First-principles data

Calculations on Eu2PdH4(001) surface (space group Pnma) (terminated by EuPdH over H) with r2SCAN yield a surface energy of 0.73 J/m2. With r2SCAN, we obtain for B2 TmTl(111) surface (terminated by a half-occupied layer of Tl over Tm) a surface energy of 0.93 J/m2.